Computed values

B6P in R-3m, P = 5 GPa by DFT (LDA) → directional harmonic mean hole mass ⟨1/mh*⟩⁻¹ 0.758 mₑ
Lu2Sn2O7 in C2/m by DFT (r2SCAN) → directional harmonic mean hole mass ⟨1/mh*⟩⁻¹ 2.037 mₑ
MgZn3SeTe3 in R3m by DFT-PBEsol → directional harmonic mean hole mass ⟨1/mh*⟩⁻¹ 0.231 mₑ, Hill shear modulus 20.97 GPa, Hill-averaged Young's modulus 55.10 GPa, elastic stiffness constant C11 84.70 GPa, elastic stiffness constant C12 35.67 GPa
Be2Zn3SSe4 in R3m by DFT (r2SCAN) → directional harmonic mean hole mass ⟨1/mh*⟩⁻¹ 0.430 mₑ
Cd2Zn3Te5 in R3m by DFT-PBEsol → directional harmonic mean hole mass ⟨1/mh*⟩⁻¹ 0.209 mₑ, Hill shear modulus 18.60 GPa, Hill-averaged Young's modulus 49.12 GPa, elastic stiffness constant C11 70.75 GPa, elastic stiffness constant C12 33.76 GPa
SbGaO3 in Pcca by DFT (r2SCAN) → directional harmonic mean hole mass ⟨1/mh*⟩⁻¹ 1.024 mₑ
Pb2Hg2Zn3Te7 in R3m by SOGGA → directional harmonic mean hole mass ⟨1/mh*⟩⁻¹ 0.440 mₑ
Ga4AlAs3N2 in C2 by DFT (r2SCAN) → directional harmonic mean hole mass ⟨1/mh*⟩⁻¹ 0.881 mₑ, highest Gamma-point phonon wavenumber of the calculated cell 585.6 cm-1, mixing energy relative to Ga4AlN5 and Ga4AlAs5 in the I-4 structure 180.6 meV atom⁻¹